Computed values

DFT (LDA) run on rhombohedral Rb2InBiBr6 [R3], Ba dopant on a Rb site (site 1 of 2), 1/6 substitution (remark: doubtful: the moment doesn't fit the electron count, so bands are partly filled on this k-mesh) finished: total magnetic moment per cell = 0.721 μ_B, highest spin moment of any atom = 0.182 μ_B
DFT-PBEsol run on tetragonal Ba8Sb4OH2 [I4/mmm], neutral Ba monovacancy (next to 4 H), simulation box of 30 atoms (remark: doubtful: the moment doesn't fit the electron count, so bands are partly filled on this k-mesh) finished: total magnetic moment per cell = 0.563 μ_B, highest spin moment of any atom = 0.079 μ_B
HLE16 run on rhombohedral ordered In0.4Al0.6N [R3m], neutral N monovacancy (site 4 of 5), simulation box of 40 atoms (remark: doubtful: the moment doesn't fit the electron count, so bands are partly filled on this k-mesh) finished: total magnetic moment per cell = 0.883 μ_B, highest spin moment of any atom = 0.060 μ_B
rVV10 run on Mn2Cl2BrI [Cm], In substituting for Mn (next to 3 Br and 3 Cl), 1 in 8 (remark: doubtful: the moment doesn't fit the electron count, so bands are partly filled on this k-mesh) finished: total magnetic moment per cell = 4.667 μ_B, highest spin moment of any atom = 4.440 μ_B